First-principles data

- Fe2OSe [Cmmm], +2% biaxial strain in the (001) plane: DFT (r2SCAN) magnetic moment per atom 0.00 μB/atom